First-principles data

formula	space group	system	functional	result
BiGaTeO6	P312	-	r2SCAN+rVV10	density 7.28 g/cm³; energy above competing phases -5 meV/atom; cohesive energy 4.35 eV/atom
AuPS4	P-1	-	HSE06	computed band gap 1.87 eV
MnGaAl2	I4/mmm	(112) surface	r2SCAN	work function 4.26 eV
(023)-oriented Ta3AlC surface	Cmcm	-	PBEsol	surface energy 2.95 J/m²